Computed values

| compound | case | method | remark | specific resistance added to the clean boundary's [fΩ m²] | specific resistance [fΩ m²] | mean electron reflection probability [%] | Landauer conductance per area [×10¹⁵ S/m²] |
|---|---|---|---|---|---|---|---|
| Si solute at the bcc W Σ7 (321)[-111] STGB | substitutional at W site, 5.32 solute atoms/nm² | PBEsol + Landauer transport | the same calculation in r2SCAN missed its lab check on pure metals' clean boundaries; the solute changed the boundary's structure; may not be converged | 0.42 | 1.53 | 58.3 | 0.3814 |